{"compound": "BeHoKF6", "space_group": "P2_1/m, no. 11", "method": "r2SCAN", "√⟨u²⟩ per Cartesian component for K at 0 K [Å]": 0.064, "√⟨u²⟩ per Cartesian component for Ho at 0 K [Å]": 0.031, "√⟨u²⟩ per Cartesian component for Be at 0 K [Å]": 0.059, "√⟨u²⟩ per Cartesian component for F at 0 K [Å]": 0.065}
{"compound": "Tb4N2Se3", "space_group": "C2/m, no. 12", "method": "r2SCAN", "√⟨u²⟩ per Cartesian component for Tb at 0 K [Å]": 0.032, "√⟨u²⟩ per Cartesian component for N at 0 K [Å]": 0.055, "√⟨u²⟩ per Cartesian component for Se at 0 K [Å]": 0.043}
{"compound": "EuCl3", "space_group": "P2_1/m, no. 11", "method": "r²SCAN+rVV10", "√⟨u²⟩ per Cartesian component for Eu at 0 K [Å]": 0.039, "√⟨u²⟩ per Cartesian component for Cl at 0 K [Å]": 0.057}
{"compound": "In2Se3", "space_group": "Imm2, no. 44", "method": "r²SCAN+rVV10", "√⟨u²⟩ per Cartesian component for In at 0 K [Å]": 0.044, "√⟨u²⟩ per Cartesian component for Se at 0 K [Å]": 0.048}
{"compound": "defect chalcopyrite Ga2CdTe4", "space_group": "I-4, no. 82", "method": "r²SCAN+rVV10", "√⟨u²⟩ per Cartesian component for Cd at 0 K [Å]": 0.046, "√⟨u²⟩ per Cartesian component for Ga at 0 K [Å]": 0.046, "√⟨u²⟩ per Cartesian component for Te at 0 K [Å]": 0.041}
{"compound": "La2Se3", "space_group": "P21/m", "method": "r²SCAN+rVV10", "√⟨u²⟩ per Cartesian component for La at 0 K [Å]": 0.037, "√⟨u²⟩ per Cartesian component for Se at 0 K [Å]": 0.044}
{"compound": "CaMnOS", "space_group": "Cmc21", "method": "r2SCAN", "√⟨u²⟩ per Cartesian component for Ca at 0 K [Å]": 0.050, "√⟨u²⟩ per Cartesian component for Mn at 0 K [Å]": 0.049, "√⟨u²⟩ per Cartesian component for O at 0 K [Å]": 0.059, "√⟨u²⟩ per Cartesian component for S at 0 K [Å]": 0.053}
{"compound": "zircon-type NbBO4", "method": "r2SCAN", "√⟨u²⟩ per Cartesian component for Nb at 0 K [Å]": 0.028, "√⟨u²⟩ per Cartesian component for B at 0 K [Å]": 0.048, "√⟨u²⟩ per Cartesian component for O at 0 K [Å]": 0.049}